Calculated properties

1. I-42d ZnSnSb2(100) on F-43m GaSb(100), fit 2: r2SCAN+rVV10 (remark: not checked against measurements) valence offset (film less substrate) 0.09 eV, conduction offset (film less substrate) -0.15 eV
2. ordered NbSI0.5Cl0.5 (Imm2): r2SCAN shifted to the HSE06 gap direct absorption at 589 nm 25 per μm